[DFT-PBEsol] orthorhombic ordered Nb₂MoSi₀.₅Ge₁.₅ (space group Amm2, #38): volume per atom = 15.7 Å³ per atom